Simulation summary

HSE06 predicts that Ti2TaNbCu8 in #12 has a volume per atom of 13 Å3/atom.
LDA gives AuIn in #221 a volume per atom of 19 Å3/atom.